an N vacancy with added F near the interface of Si3N4 on the polar faces of Al0.25Ga0.75N, 1.4 Å into the Al0.25Ga0.75N from interface 1, the metal face, (0001), of Al0.25Ga0.75N against Si3N4; DFT-HSE06 (remark: one site in one model; not checked against measurements); binding energy of F relative to an interstitial F 6.0 Å into the Al<sub>0.25</sub>Ga<sub>0.75</sub>N, E<sub>F</sub> at the VBM of Al<sub>0.25</sub>Ga<sub>0.75</sub>N (positive = bound): 6.17 eV; energy gained by moving F from an interstitial site 6.0 Å into Al<sub>0.25</sub>Ga<sub>0.75</sub>N to the bound site, E<sub>F</sub> at the gap centre of Al<sub>0.25</sub>Ga<sub>0.75</sub>N: 3.74 eV; energy to release F into an interstitial site 6.0 Å into Al<sub>0.25</sub>Ga<sub>0.75</sub>N, Fermi level at the Al<sub>0.25</sub>Ga<sub>0.75</sub>N conduction-band minimum: 1.15 eV